Computed values

| Formula | Space group | Case | expt. | Method | Remark | Result |
|---|---|---|---|---|---|---|
| CuFeC2O6 | R-3 | - | - | r2SCAN+rVV10 | - | average volume per atom 9.3 Å3/atom |
| CsNS | Amm2 | - | - | DFT (r2SCAN) | - | average volume per atom 26.1 Å3/atom |
| LiAlTe2 | R3m | - | - | PBE+D3(BJ) | - | hole effective mass (harmonic mean over directions) 0.417 mₑ; shear modulus (VRH average) 15.54 GPa; modulus of elasticity (Hill average) 40.31 GPa; elastic modulus C11 64.11 GPa; elastic modulus C12 27.34 GPa |
| AuO2 | Fd-3m | - | - | MACE-MPA-0 (machine-learned potential) | - | shear modulus (VRH average) 31.13 GPa; modulus of elasticity (Hill average) 84.51 GPa; elastic modulus C11 122.7 GPa; elastic modulus C12 86.94 GPa; elastic modulus C44 45.08 GPa; Poisson's ratio (Hill) 0.357 |
| ScBiMn2O6 | R3 | +3.6% [0001] uniaxial strain | - | DFT (PBEsol) | - | average volume per atom 11.6 Å3/atom |
| Cs2KLiCl4 | P4mm | - | - | PET-OMat-S (machine-learned potential) | - | lowest optical phonon frequency at Γ (imaginary shown as negative) 22.84 1/cm |
| ScRuP | P-62m | (0001) in-plane biaxial strain of -1% | - | DFT (PBE) | - | a-axis length 6.495 Å; c-axis lattice parameter 3.663 Å; crystal density 6.589 g cm⁻³; mean nearest-neighbour (NN) spacing 2.526 Å; shortest bond length from P to its first coordination sphere 2.423 Å; maximum distance from P to its first-shell neighbors 2.682 Å |
| As4OSe4Te | Cm | - | - | PBE+D3(BJ) | - | E_form -0.18 eV atom⁻¹ |
| Ga4N3As | P3m1 | -1.5% [1-100] uniaxial strain | - | GFN1-xTB (tight binding) | - | average volume per atom 15.5 Å3/atom |
| TlAlO2 | Fd-3m | - | - | HSE06@PBE | - | computed E_gap 3.56 eV |
| V2RuFe | P4/mmm | (100) in-plane biaxial strain of +0.8% | - | CHGNet 0.3.0 (machine-learned potential) | - | average volume per atom 12.8 Å3/atom |
| W3Ru2Si10 | C2/m | - | - | DFT (PBEsol) | - | E_form -0.42 eV atom⁻¹ |
| V2S2SeTe | P3m1 | - | - | r2SCAN+rVV10 | - | computed E_gap 0.00 eV |
| VW2N3 | Amm2 | +6.75% [010]/[100] shear strain | - | DFT (PBE) | - | D(E) averaged from about 0.2 eV below to about 0.2 eV above EF 0.518 states/eV per atom; E(ε) − E(0) 21.96 meV atom⁻¹; shearing stress (τ) 10.43 GPa |
| Ba2GaTaO6 | Fm-3m | - | - | DFT (PBEsol) | - | shear modulus (VRH average) 90.87 GPa; modulus of elasticity (Hill average) 231.2 GPa; Poisson's ratio (Hill) 0.272; longitudinal wave velocity of the polycrystalline aggregate 6.041 km s⁻¹; polycrystalline transverse sound velocity 3.379 km s⁻¹ |
| W3NbS8 | P-6m2 | (0001) in-plane biaxial strain of +1.5% | - | PBE+D3(BJ) | - | ε⊥ (normal to the (0001) plane) -0.414 % |
| In2SeS | - | 2D sheet, both in-plane lattice constants changed by -1.2% | - | HSE06@PBE | - | computed E_gap 2.75 eV |
| Sb2Se3 | - | 2D sheet | - | DFT (PBEsol) | - | computed minimum direct band gap 0.780 eV |
| K2PdC2 | P-3m1 | +2.4% [0001] uniaxial strain | - | DFT (PBE) | - | E(ε) − E(0) 9.083 meV atom⁻¹; σ (uniaxial, tension positive) 5.074 GPa |
| Cu3SbS4 | I-43m | - | Cu3SbS4 (famatinite, I-42m): band gap 0.74 eV (298 K) | hybrid DFT (HSE06) | - | computed E_gap 1.36 eV |
| NaO | Immm | (010) in-plane biaxial strain of -2.4% | - | DFT (PBE) | - | computed E_gap 1.84 eV |
| Li2CoSe2 | P-4m2 | - | - | DFT (PBEsol) | not the ground state | E_form -0.65 eV atom⁻¹ |
| Ba3Al2In2 | Immm | - | - | vdW-DF-C09 | - | lowest optical phonon frequency at Γ (imaginary shown as negative) 40.00 1/cm |
| InGaN2 | P3m1 | - | - | r2SCAN+rVV10 | without LO-TO splitting | highest-frequency Γ mode without LO–TO splitting 669 1/cm |